DFT results

| Compound | Symmetry | Method | Remark | Formation energy [eV per atom] |
|---|---|---|---|---|
| Ni4CoPtFe2 | P4/mmm | r2SCAN meta-GGA | - | -0.16 |
| Sn3SiS4Se4 | P2/m | rev-vdW-DF2 | - | -0.41 |
| VNbI6 | P-31m | mBEEF | doubtful: it includes the strain energy of another functional's geometry | -0.75 |
| Mg7HgS6Se2 | P3m1 | GGA-PBEsol | - | -1.21 |
| Ni3Pt4IrSi4 | Pm | vdW-DF-C09 | doubtful: it includes the strain energy of another functional's geometry | -0.63 |
| AgMg2BaSi | I4mm | DFT-LDA | - | -0.35 |
| Rb2HCl | P4/mmm | HSE06 hybrid DFT | - | -1.09 |
| In3Co4Mg | P4/mmm | rVV10 | - | 0.13 |
| ScMnSi | Pnma | GGA-PBEsol | - | -0.65 |
| PdMg2Sr | Cmcm | LAK | doubtful: it includes the strain energy of another functional's geometry | -0.41 |
| RhSbTe | Pmn21 | MACE-MPA-0 (machine-learned potential) | - | -0.53 |
| ZnCo2RhSc4 | R-3m | r2SCAN meta-GGA | - | -0.48 |